{"compound": "polar orthorhombic hafnium dioxide", "space_group": "Pca2₁, no. 29", "system": "point defect Ta_Hf, total magnetic moment 2 μB for q = -1 and 1 μB for q = -2", "method": "HSE06", "remark": "one charge is never the lowest (negative U); such values missed their lab check", "E_rel (q = -1, from the q = -2 geometry) [eV]": 1.75, "electron–phonon coupling strength (Huang–Rhys factor) in charge state -1, from the geometry of charge state -2": 71, "effective phonon energy ħΩ in charge state -1, along the -1/-2 configuration coordinate [meV]": 22, "effective phonon energy ħΩ in charge state -2, along the -1/-2 configuration coordinate [meV]": 23, "emission FWHM at 0 K for hole capture in charge state -2 [eV]": 0.46}